Compound	Space group	Method	Computed VBM–CBM gap [eV]
Hf4SnSe6Te4	P3m1	HSE06	0.00
TaNbZn6	P4/mmm	WC	0.00